CuAu-type NiPt (101) (t_film = 13.0 Å) was studied in DFT (PBE), where its avg. NN distance rNN equals 2.624 Å, its extent of the slab's atomic coordinates along the surface normal equals 10.86 Å and its shortest nearest-neighbor distance equals 2.612 Å. Within DFT (PBEsol), Ga substituting for Si (next to 1 Ge and 3 Sn) in Sn2GeSi (space group P3m1) (1 in 8) is found to have a density of states within about 0.4 eV of the Fermi energy of 0.149 states/eV per atom.